Computed values

compound & space group & case & method & He nearest-neighbour distance at the dislocation core (q = 0) [angstrom] & q_Löwdin(He) at the dislocation core, defect charge q = 0 [e] & distance of the lowest-energy site from the dislocation core centre, charge state 0 [angstrom] & excess Voronoi volume, in the undecorated dislocation core, of the lowest-energy site for defect charge 0 [%] \\
\hline
SiC & P63mc & interstitial He at the C core of the basal 90° Shockley partial, 4H polytype, Burgers vector 1/3⟨1-100⟩, line along ⟨11-20⟩, glide plane (0001), core structure: glide set, with the double-period reconstruction, one defect per 12.3 Å of line & r2SCAN & 2.06 & 0.10 & 1.6 & 3.6 \\